Computed values

Crystal	Space group	System	Theory	Remark	Result
In3Ti2	P4/m	-	DFT (r2SCAN)	-	minimum In–In interatomic distance 2.88 Å; dNN(Ti–In) 2.93 Å
Ti3CrNi12	P4/mmm	-	DFT (r2SCAN)	-	mean net atomic charge of Ti from Bader analysis 1.45 e; mean net atomic charge of Cr from Bader analysis 0.85 e; mean net atomic charge of Ni from Bader analysis -0.43 e
MnN2H6F2	C2/m	-	r2SCAN+U+rVV10 shifted to the HSE06 gap	-	nb(589 nm) 1.53; n(589 nm) at 15° from the a axis 1.54; index of refraction at 589 nm for light polarized 25° from the c-axis 1.55
Y5GeSe4	I4/m	-	DFT (r2SCAN)	-	formation energy from the elements -1.91 eV/atom
Pt12Fe3W	P4/mmm	-	DFT (r2SCAN)	-	average QTAIM atomic volume of W 12.3 Å³; average QTAIM atomic volume of Fe 9.7 Å³; average QTAIM atomic volume of Pt 16.3 Å³
CaSr2As2	Ibam	-	r2SCAN+rVV10	-	cell volume per atom 31.8 Å3/atom
Bi2La4TeSe	P2/m	-	r2SCAN+rVV10	-	R(450 nm) 35 %; R(550 nm) 32 %; R(633 nm) 30 %; R(650 nm) 30 %
Ag2Y2Ca	P4/mbm	-	DFT (r2SCAN)	-	R(450 nm) 45 %; R(550 nm) 60 %; R(633 nm) 65 %; R(650 nm) 65 %
In2LaTlCl6	R3	-	r2SCAN+rVV10	-	electron occupation of the 6s subshell per thallium atom 1.9; centre of gravity of the occupied Tl 6s states with respect to the top of the valence band -3.65 eV; electron occupation of the 6p subshell per thallium atom 0.8; electron occupation of the 5d subshell per lanthanum atom 1.5; electron occupation of the 4f subshell per lanthanum atom 0.2; centre of gravity of the occupied La 4f states with respect to the top of the valence band -2.17 eV
Na2ZnGeO4	Pc	-	hybrid DFT (HSE06)	-	calculated lowest direct bandgap 4.62 eV; calculated energy gap including spin-orbit interaction 4.56 eV
ZnMgF4	C2/m	-	r2SCAN+rVV10	-	effective mass of electrons 0.54 m_e
C30H30CoN4O10	P-1	-	r2SCAN+rVV10 shifted to the HSE06 gap	-	static refractive index n(0) 1.83; high-frequency dielectric constant 3.36; refractive index n (λ = 589 nm) 1.92; Δn (long-wavelength limit) 0.516; Δn at 589 nm 0.639; energy at which direct absorption first reaches 1 per micrometre 3.21 eV
Ru2MgBa3O9	P6_3/mmc	-	DFT (r2SCAN)	-	maximum sphere-projected spin moment 1.40 Bohr magnetons; min E(other magnetic orders) − min E(altermagnetic orders) -27 meV per magnetic atom
TaPd6In	P4/mmm	-	DFT (r2SCAN)	metallic, and in good metals electrons carry most of the heat	κel at room temperature from the Wiedemann–Franz relation 50 W m⁻¹ K⁻¹; ratio of bulk to shear moduli (K/G) 2.27; longitudinal sound velocity vL 4.88 km/s; transverse sound velocity 2.57 km/s; mean sound velocity vm 2.88 km/s; Debye temperature θD 343 K; minimal lattice thermal conductivity (k_min) 0.89 W m⁻¹ K⁻¹
K3ErBi2S6	C2/m	-	r2SCAN+rVV10	4f levels left out	convex hull distance ΔE_hull 0.0 meV/atom; density 4.73 g/cm^3; formation enthalpy with spin-orbit coupling -1.321 eV/atom
PbCaRbF7	Cmcm	-	hybrid DFT (HSE06)	-	calculated lowest direct bandgap 5.21 eV; calculated energy gap including spin-orbit interaction 5.17 eV; calculated Eg^dir (with SOC) 5.23 eV
Na4HF3	Pm-3m	-	r2SCAN shifted to the HSE06 gap	-	static refractive index n(0) 1.40; high-frequency dielectric constant 1.96; refractive index n (λ = 589 nm) 1.41; Abbe number 49; energy at which direct absorption first reaches 1 per micrometre 6.98 eV; calculated absorption edge offset above Eg 0.19 eV
Sn3La7	C2/m	119Sn Mössbauer spectroscopy	DFT (r2SCAN)	-	average isomer shift relative to CaSnO3 or SnO2 1.84 mm/s
KFe(SO4)2·H2O	P2_1/m	-	r2SCAN+U	-	net spin moment 0.00 Bohr magnetons per atom
Sn3Ga2Br8	C2/m	-	r2SCAN+rVV10	-	convex hull distance ΔE_hull 95 meV/atom; cohesive energy 2.85 eV/atom; density 4.27 g/cm^3; formation enthalpy with spin-orbit coupling -0.667 eV/atom
Al3CuNi2	P4/mmm	-	DFT (r2SCAN)	-	volume-normalized absorption cross section of a small nanosphere in water (400–700 nm) 16 μm²/μm³; volume-normalized absorption cross section of a small nanosphere in water (700–1350 nm) 8.5 μm²/μm³
ErSmTl2Se4	P2/m	-	r2SCAN+rVV10	-	dNN(Er–Se) 2.85 Å; dNN(Sm–Se) 2.91 Å; dNN(Tl–Se) 3.26 Å
Au5SrGe2	Immm	-	DFT (r2SCAN)	-	DOS at the Fermi level 0.28 per eV per atom
Cu6Rh2Ni	P-1	-	DFT (r2SCAN)	-	slope of ln(magnetic moment) vs. ln(volume) 3.32; bulk modulus of elasticity 189 GPa